Q: What does PBE+D3(BJ) give for MoVS₄ [P6̄m2] (biaxially strained by -3.6% in the (0001) plane)?
A: The lattice parameter a is 3.032 Å, the lattice constant c is 11.99 Å, the mass density is 4.788 g/cc, the average nearest-neighbor distance is 2.345 Å, the shortest bond length from S to its first coordination sphere is 2.313 Å and the maximum first-shell bond length around sulfur is 2.376 Å.

Q: What does PBE+SOC give for an atomically thin sheet of WVS₄?
A: The workfunction is 5.8 eV.

Task: estimate the DFT-PBEsol result for ordered Sn₀.₅Ge₀.₅Sb₂Se₄ [Cm] (+3% (010) biaxial strain, out-of-plane dimension fixed).
Answer: average nearest-neighbor distance 2.654 Å, shortest bond length from Sb to its first coordination sphere 2.603 Å and maximum first-shell bond length around antimony 3.373 Å

Task: estimate the PET-OMAD-S (machine-learned potential) result for ordered Ta₀.₅Nb₀.₅Mo₂P₃ [Cm].
Answer: bulk modulus 206 GPa

Task: estimate the PBE+D2 result for an atomically thin sheet of MnTiCl₆ (biaxial in-plane strain ε = -2.4%).
Answer: electron affinity (EA) 5.5 eV

Q: What does DFT-PBEsol give for MgPb₄S₃Se₂ [Cm]?
A: The effective mass of electrons is 0.22 m0.

Task: estimate the PET-MAD-S 1.6+D3(BJ) (machine-learned potential) result for LiBiCl₄ [C2/m].
Answer: volume 25 Å³ per atom

Q: What does DFT-PBEsol give for ordered Na₀.₅Li₀.₅TaO₃ [R3] (uniaxially strained by +1.5% along [11̄00])?
A: The strain energy Es is 1.394 meV per atom and the longitudinal stress in uniaxial tension (+) or compression (−) is 2.905 GPa.

Task: estimate the DFT (LDA) result for Mg2HgZn3Te6 [P3m1].
Answer: calculated band gap 0.4 eV

Task: estimate the PET-OMat-S (machine-learned potential) result for Ir₂NiCuAl₄ [Cmmm] (uniaxially strained by -1.2% along [010]).
Answer: volume 13 Å³ per atom

Task: estimate the TPSS result for TaMn2 [P63/mmc] (remark: doubtful: the average over energy may be far from the value at the Fermi level itself, and can even change the other way).
Answer: density of states N(E) averaged over approximately EF ± 0.4 eV 1.401 states/eV per atom

Q: What does revPBE give for Ba₂BiTaO₆ [P4/mmm]?
A: The density of states N(E) averaged over approximately EF ± 0.2 eV is 0.104 states/eV per atom.

Q: What does DFT-r2SCAN give for LiReSbBi [I4/mmm] (remark: doubtful)?
A: The largest on-site spin moment is 0.547 Bohr magnetons.

Task: estimate the PET-OMAD-S (machine-learned potential) result for Al₂In₂NAs₂Sb [Pmm2].
Answer: bulk modulus 68 GPa

Task: estimate the DFT (LDA) result for NaSb₃O₉ [P6/mmm] (biaxially strained by +2% in the (0001) plane) (remark: doubtful).
Answer: density of states N(E) averaged over approximately EF ± 0.4 eV 0.530 states/eV per atom

Task: estimate the DFT-PBE result for CsCl-type TiPd.
Answer: density of states N(E) averaged over approximately EF ± 0.2 eV 1.558 states/eV per atom and mean carrier speed at the Fermi energy 3.549 10⁵ m/s

Task: estimate the DFT-PBE result for an atomically thin sheet of Bi₄Sb₂Te₉.
Answer: enthalpy of formation -0.2 eV per atom

Q: What does GW (G0W0 from LDA) give for scandium tantalate [Cmmm]?
A: The calculated band gap is 4.2 eV.

Q: What does DFT-PBEsol give for HfZr5N6 [Pmmm]?
A: The calculated band gap is 0.0 eV.

Task: estimate the DFT-PBE result for Pb₃PtS₈ [R3̄m] (remark: doubtful: the gap is so narrow that the bands may be inverted).
Answer: directional harmonic mean hole mass ⟨1/mh*⟩⁻¹ 1.264 m0

Task: estimate the DFT-PBE result for AlTiNbO₆ [P4₂nm].
Answer: effective mass of electrons 1.31 m0

Task: estimate the DFT (LDA) result for AlB₂N₃ [P6₃mc].
Answer: lowest optical-branch frequency at the BZ center (negative for an imaginary mode) 122.1 cm-1 and mean high-frequency relative permittivity 4.837

Q: What does revPBE give for Ti₃V₂CN₄ [R3̄m]?
A: The density of states N(E) averaged over approximately EF ± 0.2 eV is 0.483 states/eV per atom.

Task: estimate the PBE+U result for NaCoTi₂O₆ [P4mm].
Answer: lattice parameter a 5.458 Å and lattice constant c 4.552 Å

When unstrained SiC (β (cubic, 3C), F-43m) is measured, the band gap is 2.3 eV.
Task: estimate the B3LYP result for 3C-SiC [F-43m] (+2.4% shear strain between [001] and [110]).
Answer: calculated band gap 2.9 eV

Q: What does DFT-PBEsol give for ZrMnAu [C2/m] (-3% biaxial strain in the (010) plane, other dimensions held)?
A: The calculated band gap is 0.0 eV.

Task: estimate the DFT-PBE result for InSb3Se2Te4 [Pm] (remark: doubtful: it includes the strain energy of another functional's geometry).
Answer: enthalpy of formation -0.2 eV per atom

Task: estimate the DFT-PBEsol result for a sheet of In2TeSe (+1.5% biaxial strain in its plane).
Answer: strain energy Es 2.876 meV per atom and mean in-plane 2D stress (positive = tensile) 0.866 N/m

Task: estimate the DFT-PBE result for a sheet of LaZrBr2 (+1.2% biaxial strain in its plane) (remark: doubtful).
Answer: workfunction 4.2 eV

Task: estimate the GFN1-xTB (tight binding) result for titania [Pnma] (remark: doubtful: it relaxed to a cell whose proportions differ from the given one's by over 8%).
Answer: relative energy (rutile phase = 0) 125.0 meV per atom

Q: What does DFT (LDA) give for orthorhombic tridymite (silicon dioxide) [C222₁] (uniaxially strained by -1.2% along [100])?
A: The strain energy Es is 0.360 meV per atom and the longitudinal stress in uniaxial tension (+) or compression (−) is -0.756 GPa.

Task: estimate the DFT-PBEsol result for Na₂PtZn [P4/mmm].
Answer: density of states N(E) averaged over approximately EF ± 0.2 eV 0.265 states/eV per atom